Simulation summary

Task: estimate the PET-OMAD-S (machine-learned potential) result for B2 AlPt (+1.5% (001) biaxial strain) (remark: without LO-TO splitting).
Answer: top optical phonon 237 cm⁻¹